diamond-cubic Ge, tungsten diffusing interstitially, path: the lowest for long-range travel, charge 0; r2SCAN (remark: a change of spin could lower the barrier); migration energy 0.61 eV
the aqueous equilibrium [SbCl3(OH)]⁻ + H2O ⇌ [SbCl3(OH)2]²⁻ + H⁺; r2SCAN-D4/SMD//B3LYP-D4 with no outer waters and a literature proton hydration energy (remark: the same calculation in ωB97M-V/SMD missed its lab check; the method's mean absolute error on like measurements is 4.0 log units); acid dissociation constant (pKa) at 25 °C 9.0